DFT results

## CaTaRh (space group P4/nmm)
r2SCAN meta-GGA results
11 component of the elastic stiffness tensor in Voigt notation: 165 GPa
12 component of the elastic stiffness tensor in Voigt notation: 73.6 GPa
13 component of the elastic stiffness tensor in Voigt notation: 50.7 GPa
33 component of the elastic stiffness tensor in Voigt notation: 78.2 GPa
44 component of the elastic stiffness tensor in Voigt notation: 30.3 GPa
66 component of the elastic stiffness tensor in Voigt notation: 45.0 GPa

## C36H36N2O3Zn (space group C2)
r2SCAN+rVV10 results
d$_{NN}$(H–C): 1.08 Å
d$_{NN}$(C–O): 1.29 Å
d$_{NN}$(N–C): 1.32 Å
NN C–C separation: 1.35 Å
d$_{NN}$(Zn–O): 1.94 Å